According to r2SCAN+rVV10, the reaction O-H* + AlMe3 → O-AlMe2* + CH4 (AlMe3 = trimethylaluminium) on amorphous HfO2 surface with an OH density of 6.7 nm⁻² (simulation cell cross-section 1.19 nm²) (remark: this method missed its lab check on barriers; one patch of a glass that a learned potential made) has an activation energy E_a referenced to the adsorbed state of 0.34 eV and a transition-state energy relative to the separated reactants of -1.37 eV.